Simulation summary

crystal  space group  functional  net moment μ$_{net}$ with unconstrained spin directions [μB per formula unit]
CsTl2Fe3O6  P321  r2SCAN+rVV10, by a search for non-collinear orders  0.00
Fe$_{11}$O$_{12}$  P$\bar{1}$  r2SCAN+U, by a search for non-collinear orders  0.00
LaTiRuO$_{6}$  P312  r2SCAN, by a search for non-collinear orders  0.00
Bi$_{2}$Zn$_{2}$Mn$_{3}$In$_{4}$Te$_{8}$  Pmm2  r2SCAN+rVV10, by a search for non-collinear orders  0.92
WO$_{2}$  Pmna  r2SCAN+U, by a search for non-collinear orders  0.00
Cu$_{5}$FeAlRh$_{5}$O$_{13}$  P3m1  r2SCAN+U, by a search for non-collinear orders  0.00
NaCuO$_{2}$  R$\bar{3}$m  r2SCAN+U, by a search for non-collinear orders  0.00
Cu3FeGaRh3O9  P3m1  r2SCAN+U, by a search for non-collinear orders  0.00
CuFeRh$_{2}$O$_{5}$  P$\bar{6}$m2  r2SCAN+U, by a search for non-collinear orders  0.00
YCo$_{2}$NiZn$_{2}$  Cmmm  r2SCAN, by a search for non-collinear orders  0.00
BaSr$_{2}$Cu$_{3}$O$_{6}$  P6/mmm  r2SCAN+U, by a search for non-collinear orders  0.00
Cu$_{5}$CoSc$_{6}$O$_{13}$  Amm2  r2SCAN+U, by a search for non-collinear orders  0.00
MnPdF$_{6}$  R$\bar{3}$  r2SCAN+U, by a search for non-collinear orders  0.00
MgFeCuAs2  P3m1  r2SCAN, by a search for non-collinear orders  0.00
Fe$_{4}$Mo$_{3}$O$_{14}$  I$\bar{4}$2m  r2SCAN+U, by a search for non-collinear orders  4.98
SrGeIrO6  P312  r2SCAN, by a search for non-collinear orders  0.00